| formula | symmetry | theory | film's extinction coefficient k at 248 nm | film's refractive index n at 248 nm |
|---|---|---|---|---|
| B-O<sub>5</sub>V<sub>2</sub> | C2/c | r2SCAN+U with the gap of HSE06, with independent particles | 1.90 | 2.78 |
| Pt2ThSe4 | Cc | r2SCAN+rVV10 with the gap of HSE06, with independent particles | 1.77 | 2.42 |
| AlRu<sub>2</sub>Si | Fm-3m | r2SCAN, with independent particles | 2.00 | 1.86 |
| O<sub>7</sub>Ti<sub>2</sub>Tl<sub>2</sub> | P2<sub>1</sub> | r2SCAN with the gap of HSE06, with independent particles | 1.51 | 2.79 |
| Ba3SbN | P63/mmc | r2SCAN with the gap of HSE06, with independent particles | 1.94 | 1.79 |
| B<sub>2</sub>BaOs<sub>2</sub> | I4/mmm | r2SCAN, with independent particles | 1.76 | 2.49 |
| c-Zr3N4 | I-43d | r2SCAN with the gap of HSE06, with independent particles | 1.75 | 3.46 |
| B<sub>8</sub>CrFe | P2<sub>1</sub>2<sub>1</sub>2 | r2SCAN, with independent particles | 2.18 | 2.66 |
| Ag<sub>2</sub>Li<sub>4</sub>Te<sub>3</sub> | P-3m1 | r2SCAN+D4 with the gap of HSE06, with independent particles | 1.51 | 3.25 |
| chalcopyrite InLiTe<sub>2</sub> | I-42d | r2SCAN with the gap of HSE06, with independent particles | 1.44 | 2.61 |
| BiLi<sub>6</sub>Te<sub>2</sub> | P-3m1 | r2SCAN+D4, with independent particles | 1.76 | 3.01 |
| Li<sub>2</sub>PbSiTe<sub>4</sub> | I-42m | r2SCAN+rVV10 with the gap of HSE06, with independent particles | 1.63 | 2.33 |
| NiO<sub>3</sub>Pd | R-3 | r2SCAN+U with the gap of HSE06, with independent particles | 2.13 | 2.26 |
| N<sub>6</sub>Ta<sub>4</sub>Zr | P6<sub>3</sub>22 | r2SCAN, with independent particles | 1.55 | 2.77 |
| rock-salt HgTe | Fm-3m | r2SCAN+rVV10, with independent particles | 2.01 | 1.06 |
| Ag<sub>4</sub>AlCd<sub>4</sub>Ga<sub>3</sub>Se<sub>6</sub>Te<sub>6</sub> | P2 | r2SCAN with the gap of HSE06, with independent particles | 1.65 | 2.79 |